DFT results

Al2MgY3 (P4/mmm, tetragonal) was studied in r2SCAN, where its reflectivity (450 nm) equals 56 %, its reflectivity (550 nm) equals 60 %, its reflectivity (633 nm) equals 59 % and its reflectivity (650 nm) equals 60 %. Ni3Pt4Sb (I4/mmm) was studied in r2SCAN, where its reflectivity (450 nm) equals 58 %, its reflectivity (550 nm) equals 60 %, its reflectivity (633 nm) equals 62 % and its reflectivity (650 nm) equals 62 %.